DFT results

| formula | space group | theory | shear modulus μ [GPa] | Young's modulus [GPa] |
|---|---|---|---|---|
| TlBa2BiO6 | P2_1/c | r2SCAN meta-GGA | 37 | 100 |
| WMoO6 | P2_1 | r2SCAN meta-GGA | 38 | 84 |